Simulation summary

| Crystal | Symmetry | Theory | ΔE_mix vs. Fm-3m Ni and Fm-3m Pt [meV/atom] |
|---|---|---|---|
| L12 NiPt3 | Pm-3m | MEAM (force field) | -112.7 |